Relaxed structures from a DFT study of P on Si's site at the C core of the 90° Shockley partial in SiC (F-43m)

They can include metastable forms and reference structures, such as a clean host or a free molecule. Learned potentials proposed many of the starting structures, and made any amorphous part.

The defect in the dipole's cell (C288PSi287, charge +1), relaxed in r2SCAN:
576
Lattice="15.0888 -15.1411 0.0158 16.9147 15.1411 -0.0209 0 0 12.3218" pbc="T T T"
Si 17.458 -12.285 0.012
C 12.052 -10.416 0.011
Si 13.838 -9.777 0.01
C 8.442 -7.886 0.018
C 13.823 -7.883 0.007
Si 15.609 -7.254 0.006
C 15.647 -5.363 0.005
C 20.927 -5.381 0.004
Si 22.698 -4.795 0.02
Si 6.601 -4.695 0.012
Si 17.434 -4.734 0.002
C 22.751 -2.899 0.021
C 27.846 -2.916 0.009
C 6.525 -2.804 0.006
C 17.544 -2.843 0.001
Si 2.874 -2.195 0.012
Si 14.035 -2.197 0.002
C 2.613 -0.309 0.033
C 14.298 -0.313 0.003
Si 0.81 0.322 0.006
Si 6.05 0.361 0.017
C 16.278 2.213 -0.003
C 27.266 2.155 0.006
Si 23.522 2.756 0.048
Si 29.049 2.831 -0.005
Si 12.823 2.898 -0.001
C 18.152 4.735 0
C 23.548 4.673 0.034
C 12.866 4.765 0.004
Si 25.35 5.33 0.004
Si 14.628 5.378 0.002
Si 19.945 5.359 0.003
C 9.34 7.241 -0.005
C 14.635 7.256 0.005
C 19.965 7.254 0.002
Si 11.104 7.847 0.017
Si 16.399 7.889 -0.001
Si 21.754 7.889 0.007
C 11.083 9.713 0.045
C 16.362 9.775 -0.004
C 21.731 9.789 -0.003
Si 12.829 10.352 0.006
Si 18.127 10.41 -0.007
C 18.029 12.299 -0.014
Si 14.473 12.906 -0.015
Si 10.915 0.5 0.137
Si 24.516 -2.342 0.172
C 25.045 -0.483 0.657
Si 8.814 0.504 1.166
C 26.574 -0.49 1.328
C 9.411 -2.733 1.449
C 13.052 -12.936 1.548
C 14.738 -10.406 1.549
C 20.03 -10.367 1.53
Si 16.507 -9.771 1.548
C 11.127 -7.891 1.548
C 16.492 -7.883 1.545
C 21.776 -7.882 1.537
Si 12.93 -7.255 1.548
Si 18.263 -7.251 1.543
Si 23.546 -7.299 1.548
C 12.967 -5.353 1.547
C 18.296 -5.366 1.543
C 7.55 -5.299 1.548
Si 20.07 -4.755 1.544
Si 9.368 -4.661 1.508
Si 14.773 -4.729 1.546
C 20.16 -2.859 1.539
C 14.883 -2.836 1.547
Si 11.34 -2.151 1.526
Si 16.699 -2.203 1.538
C 16.944 -0.316 1.525
C 22.227 -0.346 1.484
Si 18.763 0.316 1.495
Si 30.175 0.312 1.514
C 3.259 2.228 1.534
C 13.647 2.22 1.54
C 18.958 2.202 1.526
C 8.448 2.318 1.466
Si 20.783 2.814 1.531
Si 4.982 2.903 1.517
Si 10.199 2.946 1.524
Si 15.423 2.851 1.539
C 15.494 4.738 1.541
C 20.843 4.712 1.542
C 26.233 4.651 1.541
C 10.219 4.795 1.537
Si 6.696 5.399 1.507
Si 11.988 5.38 1.544
Si 17.272 5.37 1.54
C 22.667 7.25 1.55
C 17.289 7.26 1.541
Si 13.747 7.872 1.547
Si 19.069 7.893 1.54
C 13.713 9.75 1.549
C 19.04 9.788 1.536
Si 15.463 10.394 1.537
Si 20.821 10.431 1.536
C 15.37 12.28 1.525
Si 17.11 12.93 1.525
C 16.885 14.821 1.52
Si 14.817 -12.295 1.552
Si 11.133 -9.807 1.553
Si 7.545 -7.231 1.56
C 23.543 -5.447 1.556
Si 25.295 -4.851 1.622
C 3.824 -2.813 1.556
Si 21.935 -2.287 1.554
Si 26.97 -2.334 1.556
Si 5.61 -2.144 1.569
C 5.335 -0.258 1.614
C 11.758 -0.299 1.589
Si 3.48 0.343 1.565
Si 13.501 0.329 1.558
Si 26.291 2.718 1.553
Si 22.649 5.331 1.567
C 11.988 7.244 1.556
C 25.269 -3.003 1.706
C 24.34 2.051 1.666
P 23.912 0.234 1.854
C 9.093 -0.277 2.893
Si 8.602 -2.104 3.022
C 19.562 -0.332 3.049
C 29.279 -0.337 3.013
Si 21.338 0.288 3.024
Si 27.413 0.263 2.973
Si 7.577 2.946 3.014
C 7.579 4.801 3.042
C 15.714 -12.926 3.09
Si 17.465 -12.286 3.093
C 12.049 -10.423 3.09
C 17.395 -10.402 3.087
Si 13.836 -9.781 3.088
Si 19.15 -9.761 3.081
C 8.441 -7.889 3.096
C 13.824 -7.887 3.086
C 19.132 -7.887 3.082
Si 15.609 -7.256 3.085
Si 20.895 -7.277 3.079
Si 10.237 -7.231 3.085
C 15.648 -5.365 3.084
C 20.906 -5.415 3.083
C 10.258 -5.304 3.071
Si 22.671 -4.854 3.09
Si 12.082 -4.704 3.087
Si 17.433 -4.735 3.082
Si 6.653 -4.637 3.094
C 22.686 -3.021 3.085
C 27.848 -2.902 3.104
C 12.167 -2.806 3.096
C 17.541 -2.845 3.078
C 6.646 -2.67 3.092
Si 2.867 -2.198 3.09
Si 14.026 -2.19 3.09
Si 19.329 -2.223 3.076
C 2.622 -0.307 3.088
C 14.3 -0.307 3.11
Si 0.823 0.323 3.072
Si 10.865 0.346 3.091
Si 16.106 0.325 3.084
C 11.015 2.237 3.059
C 16.285 2.213 3.077
C 21.646 2.163 3.099
C 27.244 2.159 3.068
C 5.821 2.351 3.069
Si 18.081 2.845 3.073
Si 29.039 2.821 3.063
Si 12.788 2.855 3.075
C 12.846 4.736 3.083
C 18.157 4.737 3.078
C 23.545 4.672 3.124
Si 25.351 5.326 3.089
Si 9.342 5.397 3.073
Si 14.617 5.363 3.081
Si 19.952 5.363 3.082
C 14.628 7.245 3.085
C 9.338 7.252 3.081
C 19.976 7.266 3.08
Si 11.107 7.844 3.102
Si 16.395 7.883 3.081
Si 21.77 7.906 3.085
C 11.091 9.7 3.13
C 16.359 9.771 3.077
C 21.762 9.828 3.076
Si 12.828 10.356 3.095
Si 18.124 10.407 3.075
C 18.024 12.296 3.066
Si 14.468 12.915 3.058
Si 24.372 -2.371 3.248
Si 6.013 0.5 3.216
Si 23.509 2.759 3.203
C 23.864 -0.507 3.676
Si 8.106 0.509 4.25
C 22.337 -0.5 4.374
C 8.438 2.32 4.549
C 13.037 -12.939 4.625
Si 14.81 -12.3 4.63
C 14.734 -10.409 4.63
C 20.029 -10.364 4.63
Si 11.151 -9.779 4.631
Si 16.504 -9.774 4.628
C 11.14 -7.874 4.624
C 16.489 -7.887 4.626
C 21.778 -7.88 4.62
Si 18.259 -7.255 4.622
Si 23.546 -7.287 4.637
Si 7.544 -7.232 4.637
Si 12.937 -7.247 4.625
C 12.974 -5.352 4.622
C 18.29 -5.374 4.623
C 23.544 -5.428 4.643
C 7.55 -5.302 4.633
Si 20.062 -4.768 4.622
Si 9.366 -4.663 4.623
Si 14.777 -4.729 4.623
C 20.144 -2.888 4.616
C 3.806 -2.832 4.625
C 14.89 -2.84 4.622
C 9.404 -2.735 4.619
Si 21.916 -2.331 4.605
Si 26.964 -2.272 4.635
Si 16.701 -2.204 4.619
Si 5.575 -2.145 4.629
C 26.739 -0.379 4.552
C 16.947 -0.317 4.617
Si 3.417 0.335 4.648
Si 13.438 0.34 4.646
Si 18.745 0.319 4.601
Si 30.155 0.309 4.575
C 3.252 2.228 4.623
C 13.636 2.222 4.62
C 18.946 2.207 4.616
Si 15.42 2.848 4.616
Si 20.763 2.828 4.625
Si 26.341 2.811 4.639
Si 4.978 2.909 4.62
Si 10.193 2.9 4.598
C 15.492 4.736 4.621
C 20.837 4.723 4.627
C 26.278 4.71 4.623
C 10.215 4.767 4.608
Si 22.645 5.341 4.65
Si 6.698 5.398 4.593
Si 11.982 5.369 4.626
Si 17.272 5.367 4.619
C 11.986 7.236 4.638
C 17.288 7.257 4.62
C 22.665 7.256 4.629
Si 13.747 7.866 4.627
Si 19.068 7.888 4.62
C 13.715 9.742 4.628
C 19.036 9.781 4.614
Si 15.462 10.396 4.617
Si 20.815 10.422 4.614
C 15.368 12.286 4.604
Si 17.11 12.932 4.604
C 16.887 14.824 4.586
Si 25.3 -4.828 4.683
C 25.275 -2.965 4.737
Si 11.297 -2.153 4.651
C 5.162 -0.283 4.683
C 11.578 -0.269 4.694
C 24.552 2.136 4.735
Si 25.003 0.267 4.945
C 7.825 -0.284 5.961
Si 21.519 0.269 6.049
Si 8.32 -2.138 6.093
C 19.644 -0.336 6.096
C 29.359 -0.339 6.13
Si 16.095 0.324 6.15
Si 27.571 0.266 6.087
C 21.69 2.162 6.135
C 5.873 2.256 6.145
Si 7.587 2.933 6.102
C 7.578 4.79 6.127
Si 9.343 5.385 6.147
C 18.029 12.299 6.148
Si 14.471 12.907 6.146
C 15.707 -12.927 6.172
Si 17.458 -12.285 6.173
C 12.053 -10.414 6.172
C 17.394 -10.398 6.169
Si 13.838 -9.777 6.171
Si 19.147 -9.744 6.163
C 8.443 -7.881 6.178
C 13.824 -7.882 6.168
C 19.137 -7.869 6.163
Si 15.609 -7.254 6.167
Si 20.905 -7.257 6.161
Si 10.242 -7.238 6.165
C 15.647 -5.363 6.165
C 20.927 -5.381 6.165
C 10.273 -5.328 6.151
Si 22.698 -4.79 6.182
Si 6.601 -4.694 6.172
Si 12.092 -4.714 6.162
Si 17.434 -4.734 6.163
C 22.752 -2.899 6.182
C 27.844 -2.916 6.169
C 6.525 -2.804 6.167
C 12.198 -2.823 6.161
C 17.544 -2.843 6.159
Si 2.874 -2.195 6.173
Si 14.036 -2.197 6.162
Si 19.34 -2.221 6.15
C 2.613 -0.309 6.195
C 14.298 -0.313 6.163
Si 0.809 0.321 6.168
Si 6.05 0.361 6.179
C 16.278 2.212 6.158
C 27.265 2.159 6.167
C 11.071 2.346 6.153
Si 18.075 2.846 6.155
Si 23.541 2.76 6.227
Si 29.045 2.832 6.156
Si 12.823 2.899 6.16
C 18.152 4.735 6.161
C 23.549 4.682 6.188
C 12.866 4.765 6.166
Si 25.352 5.335 6.167
Si 14.628 5.378 6.163
Si 19.946 5.359 6.166
C 9.339 7.242 6.157
C 14.635 7.256 6.167
C 19.966 7.255 6.163
Si 11.103 7.851 6.179
Si 16.399 7.889 6.161
Si 21.755 7.889 6.167
C 11.08 9.718 6.207
C 16.362 9.776 6.158
C 21.731 9.789 6.157
Si 12.828 10.354 6.167
Si 18.127 10.41 6.155
Si 24.52 -2.327 6.333
Si 10.915 0.5 6.299
C 25.047 -0.502 6.755
Si 8.814 0.504 7.327
C 26.583 -0.493 7.475
C 9.412 -2.732 7.61
C 22.175 -0.381 7.645
C 8.448 2.318 7.626
C 13.049 -12.935 7.71
Si 14.814 -12.295 7.713
C 14.737 -10.406 7.71
C 20.03 -10.367 7.691
Si 11.133 -9.801 7.714
Si 16.506 -9.772 7.709
C 11.131 -7.886 7.708
C 16.491 -7.885 7.706
C 21.775 -7.882 7.698
Si 12.931 -7.252 7.709
Si 18.261 -7.252 7.704
Si 23.545 -7.296 7.71
Si 7.545 -7.228 7.72
C 12.968 -5.352 7.708
C 18.293 -5.369 7.703
C 23.542 -5.445 7.718
C 7.551 -5.297 7.709
Si 20.066 -4.755 7.705
Si 9.369 -4.66 7.669
Si 14.774 -4.729 7.706
C 20.151 -2.868 7.698
C 3.824 -2.814 7.717
C 14.883 -2.836 7.707
Si 21.922 -2.273 7.712
Si 26.964 -2.329 7.715
Si 11.34 -2.151 7.687
Si 16.698 -2.204 7.698
Si 5.61 -2.144 7.73
C 11.76 -0.299 7.75
C 16.942 -0.317 7.684
Si 3.479 0.343 7.726
Si 13.503 0.329 7.719
Si 18.763 0.313 7.656
Si 30.171 0.312 7.677
C 3.259 2.228 7.695
C 13.648 2.22 7.701
C 18.961 2.201 7.687
Si 26.27 2.732 7.714
Si 20.79 2.81 7.693
Si 4.982 2.903 7.678
Si 10.199 2.946 7.685
Si 15.423 2.851 7.701
C 15.495 4.737 7.702
C 20.846 4.711 7.702
C 26.243 4.667 7.701
C 10.219 4.796 7.698
Si 22.652 5.332 7.727
Si 6.696 5.4 7.668
Si 11.988 5.381 7.705
Si 17.272 5.37 7.701
C 11.987 7.246 7.717
C 17.29 7.26 7.702
C 22.668 7.252 7.71
Si 13.747 7.873 7.708
Si 19.07 7.893 7.701
C 13.712 9.751 7.71
C 19.04 9.788 7.697
Si 15.462 10.395 7.698
Si 20.821 10.431 7.697
C 15.368 12.282 7.687
Si 17.108 12.931 7.686
C 16.883 14.821 7.683
Si 25.29 -4.84 7.786
C 5.335 -0.258 7.775
C 24.383 2.107 7.816
C 25.262 -2.994 7.876
Si 23.92 0.236 8.022
C 9.093 -0.277 9.054
Si 27.394 0.266 9.131
C 17.394 -10.402 9.248
Si 13.835 -9.781 9.249
Si 19.149 -9.762 9.242
C 13.823 -7.887 9.247
C 19.131 -7.888 9.243
Si 15.608 -7.256 9.246
Si 20.894 -7.276 9.24
Si 10.238 -7.229 9.245
C 15.647 -5.366 9.245
C 20.904 -5.416 9.244
C 10.258 -5.302 9.232
Si 12.083 -4.703 9.248
Si 17.432 -4.736 9.243
C 22.676 -3.018 9.248
C 17.537 -2.847 9.24
Si 19.324 -2.224 9.235
Si 8.603 -2.104 9.182
C 2.621 -0.307 9.25
C 19.55 -0.334 9.215
C 29.268 -0.336 9.177
Si 0.821 0.323 9.234
Si 16.109 0.324 9.246
Si 21.337 0.272 9.171
C 11.015 2.237 9.22
C 16.286 2.212 9.238
C 27.239 2.163 9.229
C 5.821 2.351 9.229
Si 18.083 2.843 9.232
Si 29.033 2.821 9.224
Si 7.577 2.946 9.175
Si 12.789 2.855 9.236
C 12.846 4.736 9.243
C 18.158 4.736 9.238
C 7.579 4.801 9.203
Si 25.352 5.332 9.247
Si 9.341 5.398 9.234
Si 14.617 5.363 9.242
Si 19.953 5.362 9.241
C 14.628 7.245 9.245
C 9.337 7.253 9.242
C 19.976 7.265 9.241
Si 16.395 7.883 9.241
Si 21.771 7.906 9.246
C 16.359 9.771 9.238
C 21.763 9.828 9.237
Si 18.124 10.407 9.235
C 18.024 12.296 9.227
Si 14.464 12.916 9.219
C 15.713 -12.927 9.252
Si 17.464 -12.287 9.254
C 12.049 -10.422 9.251
C 8.442 -7.884 9.258
Si 22.668 -4.848 9.251
Si 6.653 -4.636 9.255
C 27.844 -2.9 9.265
C 12.168 -2.805 9.257
C 6.647 -2.67 9.253
Si 2.867 -2.198 9.251
Si 14.027 -2.19 9.251
C 14.302 -0.307 9.272
Si 10.866 0.347 9.252
C 21.656 2.159 9.254
Si 23.527 2.763 9.34
C 23.545 4.681 9.29
Si 11.106 7.846 9.263
C 11.089 9.702 9.291
Si 12.826 10.358 9.256
Si 24.355 -2.348 9.426
Si 6.013 0.5 9.377
C 23.841 -0.514 9.891
Si 8.106 0.509 10.411
C 22.306 -0.5 10.558
C 26.717 -0.38 10.725
Si 30.15 0.309 10.735
C 8.438 2.32 10.71
C 16.884 14.824 10.748
C 13.035 -12.939 10.786
Si 14.809 -12.3 10.79
C 14.733 -10.41 10.791
C 20.029 -10.364 10.791
Si 11.15 -9.779 10.791
Si 16.504 -9.775 10.789
C 11.14 -7.874 10.785
C 16.488 -7.888 10.787
C 21.777 -7.88 10.781
Si 18.258 -7.256 10.783
Si 23.546 -7.286 10.797
Si 7.544 -7.232 10.799
Si 12.936 -7.248 10.786
C 12.973 -5.352 10.783
C 18.288 -5.376 10.784
C 23.544 -5.427 10.804
C 7.55 -5.302 10.795
Si 20.059 -4.769 10.781
Si 25.3 -4.829 10.845
Si 9.366 -4.663 10.784
Si 14.777 -4.729 10.784
C 20.137 -2.892 10.779
C 3.807 -2.832 10.785
C 14.889 -2.84 10.785
C 9.404 -2.735 10.781
Si 21.903 -2.329 10.766
Si 26.961 -2.274 10.796
Si 11.297 -2.154 10.812
Si 16.701 -2.204 10.781
Si 5.575 -2.145 10.79
C 5.162 -0.283 10.844
C 16.948 -0.318 10.783
Si 3.418 0.335 10.809
Si 13.438 0.34 10.808
Si 18.748 0.317 10.762
C 3.252 2.228 10.784
C 13.636 2.222 10.781
C 18.948 2.206 10.776
Si 15.421 2.848 10.777
Si 20.766 2.827 10.774
Si 26.34 2.812 10.799
Si 4.978 2.908 10.781
Si 10.193 2.9 10.758
C 15.492 4.735 10.781
C 20.837 4.722 10.787
C 26.277 4.711 10.784
C 10.215 4.767 10.769
Si 22.644 5.341 10.809
Si 6.698 5.398 10.754
Si 11.983 5.369 10.786
Si 17.272 5.367 10.779
C 11.986 7.236 10.798
C 17.288 7.256 10.78
C 22.665 7.256 10.793
Si 13.747 7.866 10.787
Si 19.068 7.888 10.781
C 13.715 9.743 10.788
C 19.036 9.78 10.775
Si 15.462 10.396 10.777
Si 20.815 10.422 10.775
C 15.368 12.287 10.764
Si 17.11 12.932 10.764
C 25.276 -2.967 10.904
C 11.578 -0.269 10.855
C 24.553 2.143 10.905
Si 24.977 0.272 11.102
C 7.825 -0.285 12.122
Si 21.519 0.273 12.184
Si 27.565 0.264 12.249
C 15.707 -12.927 12.333
C 17.394 -10.398 12.33
Si 19.147 -9.744 12.324
C 19.137 -7.869 12.324
Si 20.905 -7.258 12.322
Si 10.241 -7.241 12.326
C 10.273 -5.33 12.312
Si 12.092 -4.715 12.323
C 12.197 -2.824 12.322
Si 19.34 -2.221 12.311
Si 8.32 -2.138 12.254
C 19.654 -0.336 12.268
C 29.353 -0.341 12.293
Si 16.095 0.324 12.312
C 21.682 2.163 12.293
C 5.873 2.256 12.306
C 11.071 2.346 12.314
Si 18.075 2.846 12.314
Si 7.587 2.933 12.263
C 7.578 4.789 12.288
Si 9.343 5.384 12.308
